First-principles data

Crystal & Symmetry & Method & Density of states within about 0.4 eV of the Fermi level [states/eV per atom] \\
\hline
Hf6PtAl2 & P-62m & DFT (LDA) & 0.889 \\